{"formula": "ZnGa2Po2Te2", "sg": "C2", "xc": "SCAN0", "calculated bandgap [eV]": 1.4}
{"formula": "Ge₂PtSe₂Te₂", "sg": "C2/m", "xc": "r2SCAN+D3(BJ)", "remark": "doubtful: the gap is so narrow that the bands may be crossed or inverted", "calculated bandgap [eV]": 0.1}
{"formula": "CdPbSe₄Zn₂", "sg": "I4̄", "case": "(100) surface, 9.2 Å film", "xc": "HISS", "calculated bandgap [eV]": 3.1}
{"formula": "NiRuSb₂Ti₂", "sg": "I4̄2d", "xc": "HISS", "calculated bandgap [eV]": 0.8}